Calculated properties

r2SCAN meta-GGA run on CdAg2GeTe3Se (P1), (101) surface finished: γ_surf = 0.26 J/m2